Simulation summary

Nb₃Ta₃C₂N₄ [C2] was studied in GGA-PBE, where its N–neighbour distance averaged over the 5 closest atoms equals 2.166 Å and its C–neighbour distance averaged over the 5 closest atoms equals 2.166 Å.
Within r²SCAN, Nb₃Ta₃C₅N [Pm] is found to have a N–neighbour distance averaged over the 5 closest atoms of 2.193 Å and a C–neighbour distance averaged over the 5 closest atoms of 2.187 Å.
V₂Nb₂Ta₂C₅N [Pm] was studied in GGA-PBEsol, where its N–neighbour distance averaged over the 5 closest atoms equals 2.089 Å and its C–neighbour distance averaged over the 5 closest atoms equals 2.119 Å.